DFT results

formula  case  method  remark  total energy relative to the wurtzite structure [meV per formula unit]
Ca-doped layered hexagonal Zn0.67Mg0.33O (16.7% of cation sites, layers held flat)  unstressed, disorder represented by a single Zn24Mg16Ca8O48 quasirandom cell  DFT-r2SCAN  not checked against measurements  23.8